DFT results

Within DFT-r2SCAN, FeGeO3 (P-1) is found to have a site magnetic moment (max.) of 3.41 Bohr magnetons, a volume magnetization μ0M of 0.00 T and a magnetic energy difference ΔE = E_other − EFM (lowest-energy other order) of -2 meV per magnetic atom.

Fe2MnS4 (Fd-3m) was studied in DFT-r2SCAN, where its site magnetic moment (max.) equals 3.74 Bohr magnetons, its volume magnetization μ0M equals 0.45 T, its magnitude of the spin polarization at the Fermi level equals 40 % and its magnetic energy difference ΔE = E_other − EFM (lowest-energy other order) equals -222 meV per magnetic atom.